formula & space group & case & theory & remark & result & experiment \\
\hline
Be3HgS2Se2 & R3m & (11-20) surface, 3.6 Å film & PBE & doubtful: it includes the strain energy of another functional's geometry & γ$_{surf}$ 0.2 J/m2 & - \\
CuCrF4 & Cmmm & (100) surface, 10.1 Å film & PBE & doubtful & density of states within about 0.2 eV of the Fermi energy 0.331 states/eV per atom; spin polarization near the Fermi level 30.33 % & - \\
cubic aluminum nitride & F-43m & neutral H interstitial, 32-atom simulation cell, N-rich chemical potentials & SevenNet-0 (machine-learned potential) & - & defect formation enthalpy ΔH$_{f}$ 1.3 eV & - \\
Hf4ZnSi & I422 & (100) surface, 13.2 Å film & PBE & - & γ$_{surf}$ 2.2 J/m2 & - \\
AuSe (gold monoselenide) & - & (010) film, thickness of about 8 Å, with substitution of the outermost Au by Cu & HSEsol & - & vacuum work function 5.0 eV & - \\
(100)-oriented GaAl$_{2}$As$_{3}$ surface & I-4m2 & 8.1 Å slab & revPBE & - & ionization energy 5.0 eV & - \\
Co$_{2}$Ta$_{5}$NbS$_{12}$ & P321 & - & RPBE & - & density of states within about 0.4 eV of the Fermi energy 0.461 states/eV per atom & - \\
(101)-oriented BaCo$_{2}$As$_{2}$ surface & I4/mmm & 7.3 Å slab & r2SCAN+rVV10 & doubtful & maximum local spin moment 1.089 μB & - \\
NaLaO$_{2}$ (sodium lanthanum oxide) & R-3m & Hg-on-Na substitution, substituted fraction x = 1/7 & PBEsol & doubtful & total magnetic moment per cell 0.484 μB; maximum local spin moment 0.128 μB & - \\
(110)-oriented IrCoCdSi surface & P4mm & 8.0 Å slab & r2SCAN & doubtful & vacuum work function 4.7 eV & - \\
Sc2Ge4InGaTe10 & P3m1 & - & LDA & - & theoretical VBM–CBM gap 0.0 eV & - \\
Sr$_{2}$HfZrO$_{6}$ & I4/m & - & PBE & - & heat of formation -3.3 eV/atom & - \\
Al1 Cl3 & - & sheet & PBEsol & - & electron affinity χ 2.5 eV & - \\
(001)-oriented cotunnite-type barium bromide surface & - & 14.8 Å slab & PBEsol & - & electron affinity χ 1.9 eV & - \\
(111)-oriented vacancy-ordered double perovskite cesium hexabromostannate surface & - & 18.7 Å slab & PBEsol & - & theoretical E$_{g}$ (direct) 1.425 eV & - \\
Ag$_{2}$CuSn & Pmn2$_{1}$ & - & LDA & - & density of states within about 0.2 eV of the Fermi energy 0.248 states/eV per atom & - \\
(11-20)-oriented rhombohedral aluminum carbide surface & - & 6.6 Å slab & B3LYP & - & theoretical VBM–CBM gap 2.7 eV & bulk Al4C3 (R-3m): band gap = 3.0 eV (approximate value) \\
(11-20)-oriented GeSi$_{2}$ surface & P3m1 & 7.8 Å thick hydrogen-passivated film & HSE03 & - & electron affinity χ 3.3 eV & - \\
AuCuCd2Pb2 & F222 & - & PET-MAD-S 1.6 (machine-learned potential) & - & bulk modulus B$_{0}$ 61 GPa & - \\
(11-20)-oriented trigonal barium disilicide surface & P-3m1 & 4.0 Å slab & PET-OMat-S (machine-learned potential) & - & γ$_{surf}$ 0.6 J/m2 & - \\
(11-20)-oriented CoNiSi$_{4}$ surface & R-3m & 3.7 Å slab & PBE & - & theoretical VBM–CBM gap 0.0 eV & - \\
NbWS$_{2}$Te$_{2}$ & P3m1 & neutral Te vacancy (next to 3 Nb), 24-atom cell, chemical potentials of the pure elements & MACE-MPA-0 (machine-learned potential) & doubtful: it includes the strain energy of another functional's geometry & defect formation enthalpy ΔH$_{f}$ 1.4 eV & - \\
GeH & P-3m1 & sheet, 3 layers & r2SCAN+rVV10 & - & electron affinity χ 3.6 eV & - \\
Zr2CN & Pmmm & neutral C vacancy, under +3% of biaxial strain in the (100) plane ({110} on the underlying cubic axes), 32-atom cell & PBEsol & - & density of states within about 0.4 eV of the Fermi energy 0.275 states/eV per atom & - \\